Simulation summary

The 24 Zn atoms in amorphous indium zinc oxide with an atomic In:Zn ratio of 2:1 (defect-free, quenched sample 3) was studied in LAK on r2SCAN geometries (remark: such values missed their lab check; a learned potential made the glass), where its mean absolute ⁶⁷Zn quadrupolar coupling constant C_Q over all sites equals 23.4 MHz, its average absolute ⁶⁷Zn NQCC (C_Q) across the 19 sites bonded to 4 O atoms equals 23.6 MHz and its average absolute ⁶⁷Zn NQCC (C_Q) across the 4 sites bonded to 5 O atoms equals 15.6 MHz.
Within rev-vdW-DF2, Hf(CH3O)(MeCp)2(CH3) adsorbed on Si-terminated HfSi(210) (axes b < c < a) is found to have a change in zero-point vibrational energy (ZPVE) upon adsorption of 0.08 eV, a net QTAIM charge on the adsorbate of -0.22 e, a work function change upon adsorption at one adsorbate per 2.14 nm² of -0.78 eV and a harmonic ν_max of the adsorbate of 3159 cm⁻¹.
Mg replacing Si neighboring Mg replacing Si in 4H-SiC (P63mc, hexagonal) (on the quasi-cubic site of Si and the quasi-cubic site of Si, net spin 2 μB at charge -2 and 1 μB at charge -3) was studied in HSE06 (remark: the spin is unsure; the pair isn't bound at some charges; from an extrapolated curve; such barriers missed their lab check, and real ones can be far lower), where its classical e⁻ capture barrier (CCD curve crossing, q_initial = -2) equals 0.99 eV.
An O atom (bonded to 2 In and 2 Zn at 2.05 to 2.12 Å) in amorphous indium zinc oxide with an atomic In:Zn ratio of 1:1 (defect-free, quenched sample 5) was studied in r2SCAN with semicore states (remark: such values missed their lab check; a learned potential made the glass), where its C_Q(¹⁷O) equals -2.93 MHz.
Within LAK ΔSCF on r2SCAN geometries, the O atom (of those within 4 Å) whose 1s level changes most at an O vacancy holding one H (charge -1; with two electrons trapped on metals) in a-InGaZnO4 cooled at a rate of 3 × 10¹² K/s (remark: not checked against measurements; a learned potential made the glass; without the cell's charged background, about 0.2 eV higher per unit of positive charge; some sites may ionize in a larger cell; some sites include a lasting rearrangement of the glass; most sites are probably less stable than at charge +1) is found to have a ΔEB(O 1s) relative to the O average in the defect-free film (mean of the 6 sites coordinated to 1 In, 1 Ga and 1 Zn) of -0.50 eV.
an O vacancy near the interface of ZrO2/SiO2 on Si(001) (0.1 Å into the amorphous ZrO2 from interface 3, the second interface of SiO2 with ZrO2, at a site bonded to 1 Si + 2 Zr, Fermi level at the VBM of Si, against O2 molecules) was studied in HSE06 (remark: one site in one model; a lower structure may be missing; not checked against measurements), where its formation energy of the defect with charge q = +2 equals 5.00 eV.
An O atom (bonded to C, and to Ti of the surface; accepting an H bond from O) of intact adsorbed hexafluoroacetylacetone (enol) on (111)-oriented TiN with one NH on every N site of the next growth layer (coverage 1.08 per nm²) was studied in RPBE ΔSCF on r2SCAN+rVV10 geometries (remark: its lab check passed, but had no case like this; an idealized termination; a bond of the surface opens), where its BE(O 1s) relative to the Fermi edge with single-line experimental calibration equals 531.51 eV.
Within rev-vdW-DF2//r2SCAN+rVV10, the reaction C2H5* → C2H5(g) (desorption of a radical) at a surface In atom on InN(0001) with H background coverage around the reaction site (H on three top atoms in four, a neighbouring In bears H, 1.30 nm² cell) (remark: not checked against measurements) is found to have an E_desorption of 2.06 eV.
Within HSE06, interstitial O near the interface of SiO2 with the ±c faces of 4H-SiC (0.4 Å into the amorphous SiO2 from interface 2, the C face, (000-1), of 4H-SiC against SiO2, bonded to 1 C + 1 Si at charge +1, bonded to 3 Si at charge -2) (remark: one site in one model; shallow levels aren't counted) is found to have a stable charge state across the 4H-SiC band gap of 0.00 e.
A vacancy of P in zinc-blende GaP (F-43m) (net spin 0 μB at charge +1 and 1 μB at charge 0) was studied in HSE06 (remark: one charge is never the lowest (negative U); from an extrapolated curve; such barriers missed their lab check, and real ones can be far lower), where its classical hole-capture energy barrier from the crossing of the configuration-coordinate curves, initial charge 0 equals 0.42 eV.
Within TASK, N_O near the SiO2/GaN polar-face interfaces (2.3 Å into the amorphous SiO2 from interface 1, the Ga face, (0001), of GaN against SiO2, at a site bonded to 2 Si) (remark: one site in one model; the same calculation in HSE06 missed its lab check) is found to have a spacing of the (q/q−1) and (q+1/q) charge transition levels, U_eff = ε(q/q−1) − ε(q+1/q), at q = 0 of 1.34 eV.
one H2O molecule on free-standing graphene with a trivacancy (in its physisorption well) was studied in rev-vdW-DF2 on r2SCAN+rVV10 geometries (remark: the molecule can also react with the sheet), where its M_tot (spin) equals 1 Bohr magnetons.
gaseous Hf(GeH3)Cl3 (name: trichloro(germyl)hafnium) was studied in binary-encounter-Bethe (BEB) theory on G0W0 levels//ωB97X-D3(BJ) (remark: not checked against measurements), where its electron-impact total ionization cross section (TICS) at 10 eV equals 0.0445 Å², its electron-impact total ionization cross section (TICS) at 12 eV equals 0.433 Å², its electron-impact total ionization cross section (TICS) at 15 eV equals 3.12 Å², its electron-impact total ionization cross section (TICS) at 20 eV equals 8.14 Å², its electron-impact total ionization cross section (TICS) at 30 eV equals 14.3 Å² and its electron-impact total ionization cross section (TICS) at 50 eV equals 18.5 Å².
Within rev-vdW-DF2//r2SCAN+rVV10, the reaction 1/2 F2(g) → F(surface) on O-precovered Ir(111)-(2×2) (¼ ML, fcc hollows) after F uptake of 3.9 per nm² (1.02 nm² cell) (remark: r2SCAN+rVV10 missed its lab check) is found to have an avg. reaction energy, zero to current coverage of -2.50 eV.
the gas-phase protolysis Al(OH)2Cl + H2O → Al(OH)3 + HCl was studied in collision-limit rate theory on ωB97M-V//ωB97X-D3(BJ) (remark: this method missed its lab check on rates; no saddle was found, and the real rate may be far lower), where its log10 of an upper bound on the fraction of collisions that lead to reaction at 100 °C in the high-pressure limit equals -3.8, its log10 of an upper bound on the fraction of collisions that lead to reaction at 200 °C in the high-pressure limit equals -3.2, its log10 of an upper bound on the fraction of collisions that lead to reaction at 300 °C in the high-pressure limit equals -2.7 and its log10 of an upper bound on the fraction of collisions that lead to reaction at 400 °C in the high-pressure limit equals -2.4.
the polar Pca2₁ phase of ZrO2 with 3.12 cat.% Ba and 6.25 cat.% Nb (stress-free, one quasi-random Zr29Nb2BaO64 cell, uniform polarization reversal with oxygen crossing the cation planes, through Pbcm) was studied in PBEsol (remark: the same calculation in r2SCAN+rVV10 missed its lab check; real films switch at far lower fields), where its homogeneous-switching coercive field from the path's steepest slope, forward equals 14.1 MV/cm and its intrinsic Ec from the steepest slope of the path (backward) equals 14.8 MV/cm.
Within r2SCAN-D4/SMD//B3LYP-D4, the aqueous cleavage of the Sn-O bond of Sn(OH)3-OSi(OH)3 (a cluster model of a silicate of Sn) by water (3 further explicit waters, in pure water, hydrolysis) (remark: this method missed its lab check; includes the metal's uptake of water; the metal may hold too few waters; forms with a further bridge, which can be much lower, were left out) is found to have a Gibbs free energy of the product complex relative to the separated reactants at 25 °C of -40.2 kJ mol⁻¹.
Within r2SCAN+rVV10, the reaction 1/2 N2(g) → N(surface) on Al(100) surface carrying 3.1 adsorbed nitrogen atoms per nm², with no termination before adsorption (1.27 nm² cell) (remark: this method missed its lab check; a rebuilt layer, which a real surface needn't reach) is found to have an avg. reaction energy, zero to current coverage of -1.71 eV and an interval-averaged reaction energy (coverage from 0.8/nm² to the current coverage) of -1.88 eV.
The H interstitial neighboring Ca replacing Zr in monoclinic ZrO2 (charge 0, spin 1/2, about C1 symmetry, nucleus: Ca with 1 H at 2.21 Å and 7 O at 2.22 to 2.50 Å, part of the defect, 2.5 Å from the atom with the most spin) was studied in HSE06 (remark: this charge is never the stable one; the isotropic part lacks core polarization), where its smallest-magnitude principal value of the ⁴³Ca hyperfine tensor equals 0.87 MHz, its ⁴³Ca principal hyperfine constant A2 (middle in magnitude) equals 0.91 MHz and its ⁴³Ca hyperfine tensor eigenvalue of largest absolute value equals -2.57 MHz.
Within HSE06 on r2SCAN geometries, a Zn atom (bonded to 4 O; 3.07 Å from the defect) at interstitial H (charge +1; as a hydroxyl; nearest metals Zn at 2.3 Å, Ga at 2.5 Å, Ga at 2.6 Å, In at 2.6 Å and In at 2.9 Å) in amorphous In-Ga-Zn oxide (In:Ga:Zn = 2:1:3) (remark: such values missed their lab check; a learned potential made the glass) is found to have an electric quadrupole interaction constant C_Q(⁶⁷Zn) of 14.7 MHz.
Ti on S's site in free-standing monolayer 1T-HfS2 was studied in HSE06 (remark: the same atoms are lower as another defect; such values missed their lab check), where its (+/0) defect level above the top of the valence band equals 1.88 eV, its donor ionization energy (+/0) equals 0.30 eV, its vacuum-referenced (+1/0) charge transition level equals -5.18 eV, its acceptor ionization energy (0/-) equals 2.27 eV, its (0/-) defect level below the bottom of the conduction band equals -0.08 eV and its vacuum-referenced (0/-1) charge transition level equals -4.79 eV.
AlGaSe2Te monolayer (α-In2Se3 type, Se-Al-Te-Ga-Se bottom to top) (the polar form is the one with its fourfold metal below, in a form with the polarity reversed, on its own relaxed lattice) was studied in LDA (remark: not checked against measurements; rough, as the gap is nearly or fully closed; the gap closes away from the polar form, so it's sensitive to the k-mesh; the polar form is unstable), where its total energy minus that of the polar structure equals -370.24 meV per 5-atom cell.
Within ωB97M-V/SMD//B3LYP-D4 with no outer waters, [Rh(CH3N5)(OH)(H2O)4]²⁺(aq) (octahedral, singlet, ligand bound by 1 ring N, protonated at ring N; ligand, in any protonation state: 5-aminotetrazolate) is found to have an orbital energy of the HOMO of -9.691 eV, an energy of the lowest unoccupied molecular orbital (which may be diffuse) of -0.113 eV, a gas-to-solution transfer energy (continuum solvent model) of -885.7 kJ mol⁻¹ and a dipole moment relative to the centre of mass of 7.27 D.
Within PBEsol on HSE06 geometries, a vacancy on the O sublattice neighboring Lu replacing Hf in baddeleyite-type HfO2 (charge 0, spin 1/2, on the O site with 3 Hf at a mean 2.08 Å, about C1 symmetry, nucleus: Hf with 6 O at 2.04 to 2.23 Å, 3.44 Å from the atom with the most spin) is found to have a Voronoi spin population of the atom of 0.202 electrons.